Calculated properties

[GFN1-xTB (tight binding)] ordered Ge₀.₁₈₇₅Si₀.₈₁₂₅ (space group Cm, monoclinic), uniaxially strained by -1% along [100]: atomic volume = 22 Å³ per atom
[rVV10] Sn₃Se₄Te₂ (space group P3m1, trigonal): formation enthalpy = -0.2 eV atom⁻¹
[r²SCAN] ScAlN2 (space group R-3m), +1% uniaxial strain along [11-20]: reciprocal of the direction-averaged inverse hole effective mass = 0.487 m₀, energy relative to the unstrained structure = 1.287 meV/atom, uniaxial stress (tension positive) = 4.043 GPa
[r2SCAN+rVV10] HfWO₅ (space group Pmn2₁, orthorhombic) (remark: doubtful: it includes the strain energy of another functional's geometry): formation enthalpy = -2.9 eV atom⁻¹